Simulation summary

## BaSrO2 (R-3m), holes
r2SCAN + spin-orbit coupling results
thermoelectric power at 900 K and a carrier density of 1e+18 cm⁻³: 938 μV/K
thermoelectric power at 900 K and a carrier density of 1e+19 cm⁻³: 739 μV/K
thermoelectric power at 900 K and a carrier density of 1e+20 cm⁻³: 541 μV/K
thermoelectric power at 900 K and a carrier density of 1e+21 cm⁻³: 345 μV/K

## arsenopyrite-type FeSbS
r2SCAN + spin-orbit coupling results
remark: The undoped crystal's own electrons and holes change the coefficient by 10 μV/K or more up to 10¹⁸ per cm³ at 600 K and up to 10²⁰ at 900 K, and the second set's often at heavier doping and lower temperature too. Those values, of which some even have their sign reversed, hang on the gap, and on giving electrons and holes the same relaxation time. r2SCAN usually makes a gap too narrow
Seebeck coefficient α (undoped, direction of maximum σ, T = 600 K): -148 μV/K
Seebeck coefficient α (undoped, direction of maximum σ, T = 900 K): -143 μV/K
thermopower S at 600 K (undoped, direction of second-highest electrical conductivity): 115 μV/K
thermopower S at 900 K (undoped, direction of second-highest electrical conductivity): -20 μV/K
Seebeck coefficient S of the undoped material at 600 K along the principal axis of lowest conductivity: -70 μV/K
Seebeck coefficient S of the undoped material at 900 K along the principal axis of lowest conductivity: -236 μV/K